Simulation summary

Formula & Symmetry & System & Functional & V/N [Å³ per atom] \\
\hline
BiSb3S2Se2Te2 & Pm, No. 6 & ε_[100] = -1.2%, uniaxial & HSE06+D3 & 29 \\